In3GaAl2N6 (space group C2), Mg substituting for Al, 1 in 8; hybrid DFT (HSE06) (remark: doubtful: a missing or small moment may come from starting with too little spin, or none); calculated widest gap near the Fermi level 2.038 eV; calculated gap between filled and empty levels 0.000 eV
(100) La2Rh2In surface (space group P4/mbm), slab thickness = 7.6 Å; r2SCAN+SOC; surface energy 0.97 J/m²
(10-11) Fe3GaAl surface (space group R-3m), slab thickness = 8.3 Å; PET-OMat-S (machine-learned potential); surface energy 1.73 J/m²
PTe (space group C2/m); r2SCAN+D3(BJ) (remark: doubtful: the cell's symmetry or starting geometry may have kept it from a lower structure); lattice constant a 6.711 Å; lattice constant b 3.829 Å; lattice constant c 22.02 Å; density 5.585 g/cm³; mean distance to the nearest neighbour 2.667 Å; mean distance from P to its 3 nearest neighbours 2.632 Å
(0001) Ir4Co surface (space group R-3m), slab thickness = 10.8 Å; PBEsol+SOC; net magnetic moment 0.32 μB per atom
(100) Hf2Zr2VN5 surface (space group C2/m), slab thickness = 13.7 Å; DFT (r2SCAN); density of states within about 0.2 eV of the Fermi level 0.290 states/eV per atom; spin polarisation near the Fermi level 1.77 %; largest spin moment on one atom 1.901 μB
TaPt4Zn3 (space group P4/mmm); DFT (PBEsol); elastic constant C33 270.0 GPa; elastic constant C44 102.0 GPa; Poisson's ratio (Hill average) 0.325
Ga2TeS, Sn substituting for Ga (next to 1 Ga and 3 Te) in a sheet, substituted fraction x = 1/18; HSEsol; calculated widest gap near the Fermi level 1.008 eV; largest spin moment on one atom 0.232 μB